Task: estimate the v2-sregTM result for Pd2LaMgGe2(10-10) surface [#164] (11.2 Å film).
Answer: workfunction 4.40 eV